With r2SCAN+rVV10, we obtain for Sr3AsN in Imma an energy above the convex hull of 9 meV/atom, an atomization energy per atom of 3.87 eV/atom and a crystallographic density Dx of 4.50 g/cm³.
Calculations on the strontium phosphide SrP4 in P21/c, #14 with HSE yield a theoretical direct gap Eg^dir of 1.31 eV and a theoretical SOC-corrected band gap of 0.85 eV.
With r²SCAN, we obtain for the yttrium scandium gallium oxide Y2ScGaO in P4/mmm, #123 a compression modulus of 96 GPa.
With r²SCAN, we obtain for Ta3GaN in Cmcm a plasma frequency of 3.83 eV, a √⟨v_F²⟩ of 4.61 ×10⁵ m/s, a resistivity–mean free path product (ρλ) of 17.5 ×10⁻¹⁶ Ω m², a minimum plasma frequency of 2.53 eV, a maximum plasma frequency of 4.98 eV and a product of bulk resistivity and mean free path (ρ0λ) along the optimal axis of 11.4 ×10⁻¹⁶ Ω m².
With r2SCAN+U, we obtain for the lithium lead uranium bromide Li2PbUBr8 in P-1, #2 a site-resolved magnetic moment (U) of 1.95 μB.
Calculations on the Fe-Au compound FeAu2 in I4/mmm, #139 with r²SCAN yield a volume-normalized absorption cross section of a small nanosphere in water (400–700 nm) of 19 μm²/μm³ and a volume-normalized absorption cross section of a small nanosphere in water (700–1350 nm) of 3.9 μm²/μm³.
With r²SCAN, we obtain for the Y-Mg-Pd compound YMg5Pd in Cmcm, #63 a theoretical E_gap of 0.0 eV.
Calculations on the iridium platinum antimonide IrPt3Sb8 in R-3, #148 with r²SCAN yield an average Bader volume of Ir of 22.1 Å³, an average Bader volume of Pt of 22.9 Å³ and an average Bader volume of Sb of 22.8 Å³.
With r²SCAN, we obtain for the Sc-Rh-Zn compound Sc5Rh6Zn in Immm, #71 an unscreened Drude plasma energy of 4.07 eV, a lowest principal unscreened plasma frequency of 3.74 eV, a lowest volume plasmon energy Ep of 11.71 eV, a LSPR quality factor −ε′/ε″ (λ = 633 nm) of 0.44, a total solar absorptance of an opaque surface of 41 % and a visible transmittance T_vis at a film thickness of 10 nm of 39 %.
With r²SCAN, we obtain for Y8Ge3PSe4 in R-3m a 4d-projected electron count per Y site in the occupied bands of 2.0, a 4s-projected electron count per Ge site in the occupied bands of 1.3, an occupied Ge 4s band center relative to the Fermi level of -8.20 eV, a 4p-projected electron count per Ge site in the occupied bands of 3.3, an occupied Ge 4p band center relative to the Fermi level of -1.71 eV and a 3p-projected electron count per P site in the occupied bands of 4.0.
Calculations on Mg5Pd4Sn in P4/mmm with r²SCAN yield a ρλ along the worst axis of 17.0 ×10⁻¹⁶ Ω m².
With HSE, we obtain for the lithium indium tungsten fluoride LiInWF6 in C2/c, #15 a theoretical direct gap Eg^dir of 2.10 eV.